DFT (r2SCAN) gives SrMg2Pd2 [I4/mmm, no. 139] a real dielectric function ε_1(633 nm) of -11 and an imaginary part of the dielectric function at 633 nm of 8.3.
DFT (r2SCAN) predicts that TbNi4Si [Cmmm] has a real dielectric function ε_1(633 nm) of -7.6 and an imaginary part of the dielectric function at 633 nm of 17.